First-principles data

| compound | symmetry | method | remark | result |
|---|---|---|---|---|
| CoFe2Ir6 | P-31m | TM | - | net magnetization 0.79 μ_B/atom |
| In2Al3As4Sb | Cm | r2SCAN-L | doubtful: it includes the strain energy of another functional's geometry | formation enthalpy -0.43 eV atom⁻¹ |